First-principles data

At the DFT (r2SCAN) level, C on Si's site next to F on O's site in alpha-quartz SiO2 in P3221 (in its lowest form at each charge) (remark: its two charges lie on unlike sites or axes; not checked against measurements) shows a charge-state transition level (+/0) referenced to the VBM of 4.17 eV, a pressure coefficient of the (+1/0) transition level relative to the valence band maximum of 86 meV/GPa and a pressure coefficient of the energy separation from the (+1/0) level up to the CBM of 7 meV/GPa.
At the ωB97M-V//ωB97X-D3(BJ) level, the gas-phase ligand exchange Ir(MeCp)(chd) + Al(CH3)3 → Ir(CH3)(chd) + Al(MeCp)(CH3)2 (chd: 1,3-cyclohexadiene) (remark: not checked against measurements) shows an enthalpy change at 298 K from the separated reactants to the singlet activated complex of step 1 of 2 of 85.4 kJ mol⁻¹.
At the LAK on r2SCAN geometries level, a Ga atom (bonded to 4 O; 3.84 Å from the defect) at interstitial H (charge +1; as a hydroxyl; nearest metals Ga at 2.4 Å, Zn at 2.5 Å, In at 2.7 Å, Ga at 2.8 Å and In at 3.1 Å) in amorphous InGaZnO4 (remark: such values missed their lab check; a learned potential made the glass) shows a ⁷¹Ga quadrupole coupling C_Q (eQV_zz/h) of -16.5 MHz.
At the DFT (r2SCAN) level, ZnO in the B4 (wurtzite) structure ((0001) film, εxx = εyy = +2%) (remark: not checked against measurements) shows an ε⊥^S (static, E ⊥ c) of 9.23 and a clamped static relative permittivity along the c axis of 10.16.
At the B2GP-PLYP-D3(BJ)//ωB97X-D3(BJ) level, the gas-phase dissociative ionization e⁻ + OSiMe3 → SiMe3⁺ + O + 2 e⁻ (parent molecule: trimethylsiloxyl radical) (remark: not checked against measurements) shows a thermochemical threshold at 0 K of 11.02 eV.
At the r2SCAN+rVV10 level, SiH4 on β-Si3N4(10-10) with surface coverages of 4.5 NH2/nm² and 4.5 NH/nm² (adsorbed without dissociation, 0.76/nm²) shows a shortest intermolecular-type (nonbonded) H···H distance, adsorbed species to surface of 2.10 Å and a largest adsorption-induced change in Si-H bond length of 0.009 Å.
At the DFT (LDA) level, polar orthorhombic (Pca21) ZrO2 with Y on 6.25% of the cation sites and Ta on 6.25% of the cation sites ((001) film at 0% biaxial strain, one quasi-random Zr28Y2Ta2O64 cell, single domain, axis 1 the long one and 3 along the polarization as counted from fluorite) (remark: not checked against measurements) shows a piezoelectric constant e33 of -1.79 C m⁻², a piezoelectric constant e31 of -1.23 C m⁻², a piezoelectric constant e32 of -1.66 C m⁻², a piezoelectric constant e15 of -0.16 C m⁻² and a piezoelectric constant e24 of 0.80 C m⁻².
According to r2SCAN ΔSCF on r2SCAN+rVV10 geometries, a surface F atom (bonded to Al; 0.1 Å below the adsorbate-free surface's top heavy atom) beside intact adsorbed TiCl4 on amorphous Al2O3 with 7.2 F per nm² (coverage 0.90 per nm²) (remark: its lab check passed, but had no case like this; one small patch, and a learned potential made the glass; the surface is metastable, as it has a lower form; partly dissociated, with a bond stretched by over 18%; a bond of the surface opens) has a F 1s core ionization energy (relative to the vacuum level of the surface with no adsorbate, calibrated using one experimental peak) of 691.56 eV.
According to PBE0-D3(BJ)//ωB97X-D3(BJ), the gas-phase dissociative electron attachment e⁻ + SiH3(SMe) → SiH2(SMe)⁻ + H (remark: not checked against measurements) has a thermochemical threshold at 0 K of 2.02 eV.
According to PBEsol on r2SCAN+rVV10 geometries, a capacitor at V = 0 (film: wurtzite AlN (0001), both electrodes: HfN (111) with N termination) (MFM stack with abrupt interfaces, single-domain FE of 8 cation layers, rock-salt-phase HfN strained to the FE lattice) (remark: the same calculation in HSE06 missed its lab check) has a Φn (P pointing away from the interface) of 0.79 eV, a conduction-band offset from the electrode Fermi level (P toward the interface) of 2.37 eV, a hole barrier Φh at the interface with negative bound polarization charge of 3.47 eV and a Φp (P pointing toward the interface) of 1.89 eV.
According to r2SCAN-D4/SMD//B3LYP-D4 with no outer waters, the aqueous conversion of [Ga(C4H4O6)(H2O)4]⁺ (octahedral, singlet, ligand bound by 1 alcohol O and 1 carboxyl O, protonated at alcohol O and carboxyl O) to [Ga(C4H4O6)(H2O)3]⁺ (octahedral, singlet, ligand bound by 1 alcohol OH and 2 carboxyl O, protonated at alcohol O and coordinated alcohol O) (balanced by liquid water; ligand, in any protonation state: L-tartrate) (remark: not checked against measurements) has a Gibbs energy change under standard-state conditions at 25 °C of 6.1 kJ mol⁻¹.
At the HSE06 (relaxed in HSE06) level, an O vacancy in amorphous In-Ga oxide (In:Ga = 1:1) (180-atom sample no. 4) (remark: a learned potential made the glass; not checked against measurements; corrected for the glass's own relaxation) shows a long-range migration barrier from the lowest-energy site, charge state +2 of 1.68 eV.
At the one-shot HSE06 on r2SCAN+rVV10 orbitals and geometries level, a free-standing (010) film of 3 cation layers cut from brookite (Pbca) TiO2 (indexed on a 9.2 × 5.4 × 5.1 Å cell, bare) (remark: this method missed its lab check; the k-mesh can miss a band edge) shows an ionisation energy I from bulk Ev (mean of top and bottom faces) of 8.01 eV.
According to rev-vdW-DF2, BCl3 adsorbed on the clean NiSi(010) surface, indexed in the Pnma setting with b shortest (adsorbed without dissociation, 0.89/nm²) (remark: not checked against measurements; the thin slab distorts; the surface is metastable, as it has a lower form; at best metastable, as a reacted form is lower in r2SCAN+rVV10) has an electronic adsorption energy ΔE_ads, exothermic negative of -1.39 eV.
At the PBE0-D3(BJ)//ωB97X-D3(BJ) level, gaseous TiH2Cl (name: chlorodihydridotitanium) (remark: not checked against measurements) shows a vertical ionization energy of 8.99 eV, an adiabatic ionisation energy to the rearranged cation of 7.38 eV, a vertical electron affinity (VEA) of 1.26 eV, an adiabatic electron affinity (EA_a) of 1.56 eV and a first VDE of the corresponding monoanion of 1.84 eV.
According to LAK on r2SCAN geometries, an O atom (bonded to 1 Ga and 2 Zn; 2.69 Å from the defect) at an O vacancy holding one H (charge -1; as H on metal; the missing O was bonded to 2 Ga and 2 Zn; nearest metals Ga at 1.3 Å, Zn at 1.8 Å, Zn at 2.0 Å, Zn at 3.1 Å and Ga at 3.6 Å) in non-crystalline In–Ga–Zn oxide with [In]:[Ga]:[Zn] = 1:3:6 (remark: such values missed their lab check; a learned potential made the glass; metals trap two of the electrons, and in HSE06 such forms are almost never as stable as charge +1; includes a lasting rearrangement of the glass) has a ¹⁷O QCC (C_Q) of 5.20 MHz.
According to scalar-relativistic r2SCAN, a pair of neutral Y and Os atoms in vacuum (lowest state found, a positive value means Os is the positive end of the dipole) has a dipole moment at R = 0.8 Å of -3.31 D, a dipole moment at R = 0.9 Å of -2.63 D, a dipole moment at R = 1 Å of -2.99 D, a dipole moment at R = 1.1 Å of -3.51 D, a dipole moment at R = 1.2 Å of -3.95 D and a dipole moment at R = 1.3 Å of -4.32 D.
At the LAK + Landauer transport level, the [010]-tilt symmetric (203) grain boundary in WSi2 (C11b structure) (remark: the same calculation in r2SCAN missed its lab check on pure metals' clean boundaries; a lower structure may exist; sensitive to the cell, as the crystal has few channels) shows a RA of 12.1 fΩ m², a mean electron reflection probability of 63.7 % and a Landauer conductance per unit area of 0.05280 ×10¹⁵ S/m².
At the LAK on r2SCAN geometries level, an O atom (bonded to 2 In and 1 Zn; to 1 In, 1 Ga and 1 Zn without the defect; 2.95 Å from the defect) at an O vacancy holding two H (charge +2; as one H on metal and a hydroxyl; the missing O was bonded to 4 In; nearest metals In at 2.0 Å, In at 2.2 Å, In at 2.3 Å, In at 2.5 Å and Ga at 3.5 Å) in non-crystalline In–Ga–Zn oxide with [In]:[Ga]:[Zn] = 3:1:2 (remark: such values missed their lab check; a learned potential made the glass; includes a lasting rearrangement of the glass) shows a ¹⁷O QCC (C_Q) of 2.78 MHz.
According to CCSD(T)//ωB97X-D3(BJ), the gas-phase dissociative electron attachment e⁻ + W(OH)3 → W(OH)2 + OH⁻ (remark: not checked against measurements; a ground state's spin is unsure) has a thermochemical threshold at 0 K of 2.42 eV.
At the DD-PBE0 on HSE06 geometries level, a substitutional As impurity at the Al site (As_{Al}) in AlN (charge -3, spin 1/2, about C1 symmetry, nucleus: Al with 4 N at 1.86 to 1.90 Å, 4.8 Å from the atom with the most spin) (remark: this charge is never the stable one) shows a ²⁷Al quadrupolar coupling constant of -2.82 MHz and an atomic spin population (Voronoi partitioning) of 0.008 electrons.
At the DFT (PBEsol) level, Ir_3 cluster adsorbed on Ag(111) (lowest-energy structure found, unreacted with the surface) (remark: the same calculation in r2SCAN+rVV10 missed its lab check) shows an Eb = [n E_adatom/slab − E_cluster/slab − (n − 1) E_slab]/n of 1.57 eV, an E_(N−1) + E1 − EN (adsorbed clusters and isolated adatom) of 2.52 eV, an E_form per atom (vs. bulk metal) of 2.94 eV and a mean adsorption energy per atom relative to free atoms (positive = exothermic) of 5.43 eV.
According to r2SCAN-D4//PBE0-D3(BJ), the gas-phase reaction SiH3(nPr) → SiH2 + C3H8 (remark: the same calculation in ωB97M-V missed its lab check) has a single-step barrier height in enthalpy at 298 K of 271.9 kJ mol⁻¹.
At the r2SCAN+rVV10 on rescaled PBEsol geometries level, the (1 1 2) face of cubic Rh in Fm-3m, no. 225 (unreconstructed (111) vicinal) (remark: not checked against measurements) shows a surface energy per unit area of 2.98 J/m2.